1. ScMnNiPt (space group No. 216): MACE-MPA-0 (machine-learned potential) (remark: without LO-TO splitting) maximum zone-center phonon frequency (no LO-TO splitting) 241 1/cm
2. Rb2NiBr5 (space group I4mm), on the lattice of Cs2NiBr5: DFT (r2SCAN) (remark: without LO-TO splitting) maximum zone-center phonon frequency (no LO-TO splitting) 270 1/cm
3. InSn (space group No. 123), at 3 gigapascals: DFT (r2SCAN) (remark: without LO-TO splitting) maximum zone-center phonon frequency (no LO-TO splitting) 101 1/cm
4. LaCoP (space group I41md), -1.6% biaxial strain in the (001) plane: DFT (r2SCAN) (remark: without LO-TO splitting) maximum zone-center phonon frequency (no LO-TO splitting) 315 1/cm